## Sr₆P₂ON in No. 12
r²SCAN+rVV10 results
absorption of a small sphere in water (400 to 700 nm): 2.0 μm²/μm³
absorption of a small sphere in water (700 to 1350 nm): 14 μm²/μm³

## Ga3Al4 in Immm
r2SCAN meta-GGA results
colour CIELAB (L*): 97
colour CIELAB (a*): 0.00
colour CIELAB (b*): 0.00
colour CIELAB (C*): 0.00

## Rh₂Y₆AsTe₃ in No. 12
r²SCAN+rVV10 results
plasma frequency: 2.34 eV
rms Fermi velocity: 3.13 ×10⁵ m/s
resistivity times mean free path: 29.6 ×10⁻¹⁶ Ω m²
lowest plasma frequency: 2.21 eV
highest plasma frequency: 2.57 eV
resistivity times mean free path along best axis: 25.4 ×10⁻¹⁶ Ω m²

## CoHfAs in No. 216
r²SCAN shifted to the HSE06 gap results
direct absorption at 589 nm: 0.00 per μm
efficiency of an ideal solar cell 0.5 μm thick by direct absorption: 11.1 %